Compound	Space group	Theory	Remark	Energy of mixing from Sn2GeSiO8 and Zr2GeSiO8 in the Imm2 structure [meV/atom]
GeO8SiSnZr	Imm2	GGA-PBE	doubtful: it includes the strain energy of another functional's geometry	8.078